Within r2SCAN+U, MgFeTiO4 (space group P4122) is found to have an electron mass (in the ab plane) of 17 m_e and an electron mass (along c) of 4.7 m_e.